Simulation summary

r²SCAN+rVV10 predicts that a Cl atom (bonded to 4 Cu of the surface) of the adsorbed product of the step SiH2Cl2 → SiH2Cl* + Cl* on clean Cu(100) (coverage 0.99 per nm²) (remark: the product may have lower forms) has a minimum adsorbate–substrate bond length d(Cl–Cu) of 2.42 Å, a maximum bond length r_max(Cl–Cu_surf) of 2.48 Å and a z − z(top heavy atom of the adsorbate-free surface) of 1.7 Å.